[GGA-PBEsol] isolated Fe(ads) at step B (triangular microfacet) of Hf(0001) (remark: the same calculation in r2SCAN+rVV10 missed its lab check on metal adatoms; the adatom is metastable, as it's lower once it enters or rearranges the surface; functionals disagree on its spin): Ead at the lower side of the step edge (isolated-atom reference, negative = stable) = -5.614 eV